First-principles data

HfO2(-111) (monoclinic, clean surface), Si atom (in Br3Si; bonded to 3 Br, and to O of the surface) of reacted SiBr4 (split into Br3Si (on Hf and O) and Br (on Hf)), surface coverage 0.76 nm⁻² by PBEsol ΔSCF on r2SCAN+rVV10 geometries (remark: its lab check passed, but had no case like this; other products may be lower) -> EB(Si 2p3/2) (adsorbate-free surface E_vac = 0, calibrated to one experimental line) 108.50 eV